With r²SCAN+rVV10, we obtain for KTaBr$_{3}$Cl$_{3}$ (R3m) a VB1–VB2 splitting of 0.09 eV.